Calculated properties

HSEsol run on La3Au3BiSbPH3 (R3, no. 146) finished: bulk modulus K = 83 GPa
PBEsol run on ordered RuAl0.75Ga0.25 (Im-3m, no. 229) finished: bulk modulus K = 223 GPa
EAM (force field) run on Cu5Ag (P-6m2, no. 187) finished: bulk modulus K = 116 GPa
MACE-MPA-0 (machine-learned potential) run on C3GeSi10 (R3m, no. 160) finished: bulk modulus K = 85 GPa
HSE06 run on Sc2NiAl (P4/mmm, no. 123) finished: bulk modulus K = 92 GPa
PBEsol run on Ga2TaNbO8 (Cmmm) finished: bulk modulus K = 203 GPa
PBEsol run on Na2HgBr2I2 (P1, no. 1) finished: bulk modulus K = 7 GPa
PET-MAD-S 1.6 (machine-learned potential) run on InAl3P2Sb2 (Cmm2, no. 35) finished: bulk modulus K = 61 GPa